First-principles data

compound & symmetry & system & functional & site-averaged persistent magnetic moment μ_Cr in DMFT [Bohr magnetons] \\
\hline
CrLi$_3$F$_6$ & R3 & double counting: following, kelvin: 600 & PBEsol+DMFT at 600 K & 2.9 \\
CrLiRb$_2$F$_6$ & Fm$\bar{3}$m & double counting: following, kelvin: 600 & PBEsol+DMFT at 600 K & 2.9 \\
CrP$_2$O$_6$ & C2 & double counting: following, kelvin: 600 & PBEsol+DMFT at 600 K & 3.9 \\
CrBeCl$_4$ & I4/mcm & double counting: following, kelvin: 600 & PBEsol+DMFT at 600 K & 4.0 \\